Simulation summary

According to the Bethe-Salpeter equation (on r²SCAN's bands), tetragonal Cl4CuGa (P-42c) has a BSE binding energy of the lowest singlet exciton of 0.727 eV, an energy of the first bright exciton relative to the lowest singlet exciton of 0.000 meV, an energy difference ΔE between the first non-dark singlet state and the lowest singlet state of 0.000 meV, a total oscillator strength of the first bright excitonic transition of 0.31 per nm³, a f_osc (first bright exciton, optimal polarization) of 0.9 per nm³ and an E(S1) − E(T1) of 96.5 meV.

According to the Bethe-Salpeter equation (on r²SCAN's bands), cubic Na2O (Fm-3m) has a BSE binding energy of the lowest singlet exciton of 0.657 eV, an energy of the first bright exciton relative to the lowest singlet exciton of 0.000 meV, an energy difference ΔE between the first non-dark singlet state and the lowest singlet state of 0.000 meV, a total oscillator strength of the first bright excitonic transition of 3.95 per nm³, a f_osc (first bright exciton, optimal polarization) of 4.0 per nm³ and an E(S1) − E(T1) of 99.8 meV.

According to the Bethe-Salpeter equation (on r²SCAN's bands), tetragonal Cl6CuHRb2 (I4/mmm) has a BSE binding energy of the lowest singlet exciton of 1.189 eV, an energy of the first bright exciton relative to the lowest singlet exciton of 775 meV, an energy difference ΔE between the first non-dark singlet state and the lowest singlet state of 691 meV, a total oscillator strength of the first bright excitonic transition of 0.77 per nm³, a f_osc (first bright exciton, optimal polarization) of 1.2 per nm³ and an E(S1) − E(T1) of 271.7 meV.

According to the Bethe-Salpeter equation (on r²SCAN's bands), NaScO2 (Fddd) (gap: G0W0) has a BSE binding energy of the lowest singlet exciton of 0.773 eV, an energy of the first bright exciton relative to the lowest singlet exciton of 133 meV, an energy difference ΔE between the first non-dark singlet state and the lowest singlet state of 133 meV, a total oscillator strength of the first bright excitonic transition of 0.39 per nm³, a f_osc (first bright exciton, optimal polarization) of 1.2 per nm³ and an E(S1) − E(T1) of 22.7 meV.

According to the Bethe-Salpeter equation (on r²SCAN's bands), rhombohedral CsF3Sn (R3c) has a BSE binding energy of the lowest singlet exciton of 1.028 eV, an energy of the first bright exciton relative to the lowest singlet exciton of 0.000 meV, a total oscillator strength of the first bright excitonic transition of 6.13 per nm³, a f_osc (first bright exciton, optimal polarization) of 9.2 per nm³ and an E(S1) − E(T1) of 1060.2 meV.

At the the Bethe-Salpeter equation (on r²SCAN's bands) level, Bi2WO6 (Fmm2) shows a BSE binding energy of the lowest singlet exciton of 0.362 eV and an E(S1) − E(T1) of 7.8 meV.

At the the Bethe-Salpeter equation (on r²SCAN's bands) level, orthorhombic F7H2Rb3Zn3 (Pmmm) shows a BSE binding energy of the lowest singlet exciton of 0.904 eV, an energy of the first bright exciton relative to the lowest singlet exciton of 0.000 meV, an energy difference ΔE between the first non-dark singlet state and the lowest singlet state of 0.000 meV, a total oscillator strength of the first bright excitonic transition of 2.44 per nm³, a f_osc (first bright exciton, optimal polarization) of 7.3 per nm³ and an E(S1) − E(T1) of 518.0 meV.

At the the Bethe-Salpeter equation (on r²SCAN's bands) level, orthorhombic Br2InK (Pmmn) shows a BSE binding energy of the lowest singlet exciton of 0.668 eV, an energy of the first bright exciton relative to the lowest singlet exciton of 47 meV, an energy difference ΔE between the first non-dark singlet state and the lowest singlet state of 47 meV, a total oscillator strength of the first bright excitonic transition of 3.04 per nm³, a f_osc (first bright exciton, optimal polarization) of 9.1 per nm³ and an E(S1) − E(T1) of 387.5 meV.